formula, symmetry, system, method, remark, result
NbVRu2, P4/mmm, "(110) surface, 4.1 Å film", DFT (LDA), -, N(E) within ~0.2 eV of EF 1.470 states/eV per atom
Ti2Al3, -, "(100) film, about 8 Å thick ({110} on the underlying cubic axes)", DFT-r2SCAN, -, N(E) within ~0.2 eV of EF 0.700 states/eV per atom
Ni1 Po1, P6_3/mmc, "(10-10)-oriented surface, d_slab = 7.2 Å", DFT-HSE06, doubtful, N(E) within ~0.2 eV of EF 0.409 states/eV per atom
Pt-Ga-Al compound PtGaAl4, I4_1/amd, "(110)-oriented surface, d_slab = 8.4 Å", DFT-r2SCAN, doubtful, N(E) within ~0.2 eV of EF 0.364 states/eV per atom
ZrTi2Fe3, P4/mmm, "(110) surface, 8.4 Å film", BEEF-vdW, -, N(E) within ~0.2 eV of EF 0.871 states/eV per atom; spin polarisation of the electronic states near the Fermi level -35.36 %; largest single-site spin moment (m_max) 1.435 μ_B
SrPtPdO6 (strontium platinum palladium oxide), P312, "(11-20)-oriented surface, d_slab = 7.8 Å", DFT-r2SCAN, -, N(E) within ~0.2 eV of EF 0.918 states/eV per atom
Ga-III, I4/mmm, "(110) surface, 18.0 Å film", DFT-r2SCAN, -, N(E) within ~0.2 eV of EF 0.374 states/eV per atom
Mn-Ru-Co-Ga compound MnRuCoGa, F-43m, -, DFT-PBEsol, -, N(E) within ~0.2 eV of EF 0.913 states/eV per atom; mean Fermi speed 1.384 10⁵ m/s; spin polarisation of the electronic states near the Fermi level 90.48 %; shear modulus (VRH average) 71.40 GPa; modulus of elasticity (Hill average) 194.2 GPa; C11 261.4 GPa
Yb-Al compound YbAl3, Pm-3m, -, DFT (LDA), -, N(E) within ~0.2 eV of EF 0.280 states/eV per atom; mean Fermi speed 9.700 10⁵ m/s
Ti-Au-Ga compound Ti6AuGa5, Immm, "(001)-oriented surface, d_slab = 11.8 Å", DFT-PBEsol, -, N(E) within ~0.2 eV of EF 0.939 states/eV per atom
Ti4C2O, C2/m, "(001) surface, 4.6 Å film", optB88-vdW, -, N(E) within ~0.2 eV of EF 0.724 states/eV per atom
Pt-In compound Pt4In, Imma, "(001)-oriented surface, d_slab = 6.9 Å", DFT-r2SCAN, -, N(E) within ~0.2 eV of EF 0.946 states/eV per atom
Al-Cu compound Al2Cu, P2_1/m, "(010)-oriented surface, d_slab = 8.4 Å", r2SCAN+D4, doubtful, N(E) within ~0.2 eV of EF 0.256 states/eV per atom
Au-Cu-In compound AuCu2In4, -, "(100)-oriented film, ~11 Å thick, indexed on the ordered crystal's axes, outermost In replaced by Ag", DFT-r2SCAN, doubtful, N(E) within ~0.2 eV of EF 0.430 states/eV per atom
La-Au-Ga-Al compound LaAuGaAl2, Imm2, "(100)-oriented surface, d_slab = 4.3 Å", HSE03, doubtful, N(E) within ~0.2 eV of EF 0.417 states/eV per atom
Sn-Hg-Bi compound Sn2HgBi2, P4/mbm, -, HSEsol+SOC, doubtful, N(E) within ~0.2 eV of EF 0.402 states/eV per atom
Al2 Ir2 Ni1 Zn1 Zr3, Amm2, "(010)-oriented surface, d_slab = 12.2 Å", DFT-PBEsol, -, N(E) within ~0.2 eV of EF 0.691 states/eV per atom
Fe-Co-Ni compound FeCoNi2, P-3m1, "(11-20)-oriented surface, d_slab = 3.7 Å", EV93, -, N(E) within ~0.2 eV of EF 1.310 states/eV per atom; spin polarisation of the electronic states near the Fermi level -76.62 %; largest single-site spin moment (m_max) 2.976 μ_B
HfTaGe (hafnium tantalum germanide), I4/mmm, -, HISS, -, N(E) within ~0.2 eV of EF 0.313 states/eV per atom
V-Rh compound VRh5, -, "(010)-oriented film, film thickness ~11 Å", DFT-PBEsol, -, N(E) within ~0.2 eV of EF 1.029 states/eV per atom
Co-Zn-Al compound Co2ZnAl3, P4/mmm, "(101)-oriented surface, d_slab = 5.5 Å", DFT-PBEsol, -, N(E) within ~0.2 eV of EF 0.696 states/eV per atom; spin polarisation of the electronic states near the Fermi level -20.65 %; largest single-site spin moment (m_max) 0.631 μ_B
TiGa2, -, "(001) film, about 12 Å thick, with Ge for the outermost Ga", DFT-PBEsol, -, N(E) within ~0.2 eV of EF 0.515 states/eV per atom
Ta-Fe-Co compound Ta4FeCo, I422, "(100)-oriented surface, d_slab = 9.0 Å", vdW-DF2, -, N(E) within ~0.2 eV of EF 1.226 states/eV per atom
Bi1 Sb3 Te6, Imm2, "(100)-oriented surface, d_slab = 4.3 Å", HISS, doubtful, N(E) within ~0.2 eV of EF 0.307 states/eV per atom